First-principles data

| formula | space group | case | method | remark | Si-29 contact hyperfine constant [MHz] | ²⁹Si anisotropic hyperfine parameter b (with A∥ = a + 2b) [MHz] |
|---|---|---|---|---|---|---|
| 3C-SiC | F-43m | Ag-on-Si substitution, 3C polytype, charge +1, spin 1, about C3v symmetry, nucleus: Si with 4 C at 1.85 to 1.88 Å, 1.85 Å from the atom with the most spin, mean of 6 alike | r2SCAN on HSE06 geometries | the isotropic part lacks core polarization | 8.20 | -0.36 |
| diamond cubic Si | Fd-3m | substitutional Au next to substitutional S, charge 0, spin 1/2, about Cs symmetry, nucleus: Si with 4 Si at 2.36 to 2.37 Å, 3.8 Å from the atom with the most spin, mean of 2 alike | DD-PBE0 on HSE06 geometries | the isotropic part lacks core polarization | -24.4 | -3.80 |
| beta-Si3N4 | P63/m | Nb on Si's site, charge -1, spin 1, about Cs symmetry, nucleus: Si with 4 N at 1.67 to 1.78 Å, 2.84 Å from the atom with the most spin | PBEsol on HSE06 geometries | the isotropic part lacks core polarization | -19.6 | -0.41 |
| HfSiO₄ | I4₁/amd | Mn-on-Hf substitution, charge +2, spin 5/2, about Cs symmetry, nucleus: Si with 4 O at 1.60 to 1.66 Å, 2.64 Å from the atom with the most spin | DD-PBE0 on HSE06 geometries | the isotropic part lacks core polarization | -3.85 | -0.69 |
| alpha-quartz SiO₂ | P3₂21 | S-on-O substitution next to a Sn-on-Si substitution, charge +3, spin 1/2, about C1 symmetry, nucleus: Si with 4 O at 1.57 to 1.75 Å, 2.95 Å from the atom with the most spin | HSE06 | the isotropic part lacks core polarization | 2.16 | -0.38 |
| Si₂N₂O | Cmc2₁ | Al-on-Si substitution next to an Al-on-Si substitution, charge 0, spin 1, about C1 symmetry, nucleus: Si with 1 O at 1.61 Å and 3 N at 1.71 to 1.73 Å, 1.73 Å from the atom with the most spin | HSE06 | the isotropic part lacks core polarization | 14.4 | -0.30 |
| m-ZrO₂ | - | La-on-Zr substitution next to a Si-on-Zr substitution, charge 0, spin 1/2, about C1 symmetry, nucleus: Si with 4 O at 1.63 to 1.69 Å, part of the defect, 3.07 Å from the atom with the most spin | r2SCAN on HSE06 geometries | a lower, rearranged state exists; the isotropic part lacks core polarization | 10.7 | -0.37 |
| zinc blende Si₀.₅Ge₀.₅ | F-43m | Pd-on-Si substitution, an ordered alloy, charge +1, spin 1/2, about C3v symmetry, nucleus: Si with 4 Ge at 2.39 to 2.41 Å, 6.19 Å from the atom with the most spin, mean of 3 alike | DD-PBE0 on HSE06 geometries | sensitive to the k-mesh; the isotropic part lacks core polarization | -17.9 | -4.33 |
| zinc-blende GaP | F-43m | N on P's site next to Si on Ga's site, charge 0, spin 1/2, about Cs symmetry, nucleus: Si with 1 N at 1.83 Å and 3 P at 2.32 to 2.33 Å, part of the defect and with the most spin | PBEsol on HSE06 geometries | probably depends on the cell's size; the isotropic part lacks core polarization | -226 | -2.76 |